crystal & theory & result \\
\hline
F–Si–O–Si(O)–NH2 dimers at −1% strain & VASP (PBE, half hole) & N 1s CLS 0.08 eV; ΔE_B(Si 2p) of the left atom 2.07 eV \\
F–Si–O–Si–CN dimers & VASP (PBE, half hole) & N 1s CLS -1.04 eV; ΔE_B(Si 2p) of the left atom 1.74 eV; 2p core-level shift (CLS) of the right-hand silicon atom 1.45 eV \\
H2N–Si–NH–Si–NH2 dimers at −2% strain & r²SCAN ΔSCF with a full core hole & N 1s CLS 0.30 eV \\
H–Si(NH)–O–Si(NH)–OCH3 dimers & VASP (PBE, half hole) & N 1s CLS -1.89 eV; 2p core-level shift (CLS) of the right-hand silicon atom 1.80 eV \\